Calculated properties

transition-state theory on optB88-vdW//r2SCAN+rVV10 run on bare copper(111), reaction [C2H3O2]* + Ru(chd)(CO)3 → [C2H3O2]Ru(chd)(CO)2* + CO (Ru(chd)(CO)3 = tricarbonyl(1,3-cyclohexadiene)ruthenium) at a full inhibitor layer of acetic acid (bound by AcOH → C2H3O2* + ½ H2; 6.7 per nm²), 1.48 nm² cell, gas at 10 Pa (remark: not checked against measurements; an unconfirmed saddle; with estimated vibrations) finished: log10 of the net rate per site in s⁻¹, ignoring competing reactions (150 °C) = -18.3, log10 of the net rate per site in s⁻¹, ignoring competing reactions (250 °C) = -14.9, log10 of the net rate per site in s⁻¹, ignoring competing reactions (350 °C) = -12.5
transition-state theory on rev-vdW-DF2//r2SCAN+rVV10 run on bare ruthenium(0001), reaction [C2H5S]* + Ru(tmm)(CO)3 → [C2H5S]Ru(tmm)(CO)2* + CO (Ru(tmm)(CO)3 = tricarbonyl(trimethylenemethane)ruthenium) at a full inhibitor layer of diethyl disulfide (bound by Et2S2 → 2 C2H5S*; 2.5 per nm²), 1.57 nm² cell, gas at 10 Pa (remark: not checked against measurements; from a constrained structure, not a true saddle; the final products' energy is unknown; with estimated vibrations) finished: log10 of the net rate per site in s⁻¹, ignoring competing reactions (150 °C) = -37.1, log10 of the net rate per site in s⁻¹, ignoring competing reactions (250 °C) = -30.2, log10 of the net rate per site in s⁻¹, ignoring competing reactions (350 °C) = -25.6
transition-state theory on r2SCAN+rVV10 run on amorphous HfO2 with 6.7 OH per 100 Å² of surface, reaction O-H* + Hf(NO3)4 → O-Hf(NO3)3* + HNO3 at a full inhibitor layer of (dimethylamino)trimethylsilane (bound by SiMe3(NMe2) + H* → SiC3H9* + C2H7N; 2.5 per nm²), 1.19 nm² cell, gas at 10 Pa (remark: not checked against measurements; from a constrained structure, not a true saddle; one patch of a glass that a learned potential made; with estimated vibrations) finished: log10 of the net rate per site in s⁻¹, ignoring competing reactions (150 °C) = -7.3, log10 of the net rate per site in s⁻¹, ignoring competing reactions (250 °C) = -6.7, log10 of the net rate per site in s⁻¹, ignoring competing reactions (350 °C) = -6.2
transition-state theory on optB88-vdW//r2SCAN+rVV10 run on amorphous SiO2 with 4.1 OH per nm², functionalized through O-H* + Ru(cymene)(chd) → O-Ru(cymene)(chd·H)*, chd = cyclohexadiene, reaction Ru(cymene)(chd·H)* + H2 → RuH(cymene)(chd·H)* + H* (with that H on an atom that held the fragment), 1.45 nm² cell, gas at 10 Pa (remark: not checked against measurements; a by-product's leaving isn't counted; a lower path may exist; a product has no bond to the surface, and might desorb; one patch of a glass that a learned potential made; other bonds change too; the precursor's own reaction is doubtful; the product can fall back, so it assumes a further step that takes 1 s; the slab has a lower form) finished: log10 of the net rate per site in s⁻¹, ignoring competing reactions (150 °C) = -9.3, log10 of the net rate per site in s⁻¹, ignoring competing reactions (250 °C) = -7.0, log10 of the net rate per site in s⁻¹, ignoring competing reactions (350 °C) = -6.8, log10 of the net rate per site in s⁻¹, ignoring competing reactions (450 °C) = -7.3
transition-state theory on optB88-vdW//r2SCAN+rVV10 run on clean TiN (100) facet, reaction MoO2Cl2 → MoO2Cl* + Cl* at a full inhibitor layer of hexafluoroacetylacetone (enol) (bound by Hhfac → C5HO2F6* + ½ H2; 2.8 per nm²), less one molecule per cell,, 1.78 nm² cell, gas at 10 Pa (remark: not checked against measurements; its electronic state is in doubt; the product can fall back, so it assumes a further step that takes 1 s; with estimated vibrations) finished: log10 of the net rate per site in s⁻¹, ignoring competing reactions (250 °C) = -3.8, log10 of the net rate per site in s⁻¹, ignoring competing reactions (400 °C) = -2.8, log10 of the net rate per site in s⁻¹, ignoring competing reactions (550 °C) = -2.2
transition-state theory on r2SCAN+rVV10 run on bare tungsten(110), reaction Al(iBu)3 → Al(iBu)2* + iBu* (Al(iBu)3 = triisobutylaluminium) at a full inhibitor layer of butanethiol (bound by BuSH → C4H9S* + ½ H2; 6.1 per nm²), 1.48 nm² cell, gas at 10 Pa (remark: not checked against measurements; from a constrained structure, not a true saddle; the final products' energy is unknown; with estimated vibrations) finished: log10 of the net rate per site in s⁻¹, ignoring competing reactions (150 °C) = -131.0, log10 of the net rate per site in s⁻¹, ignoring competing reactions (250 °C) = -106.7, log10 of the net rate per site in s⁻¹, ignoring competing reactions (350 °C) = -90.1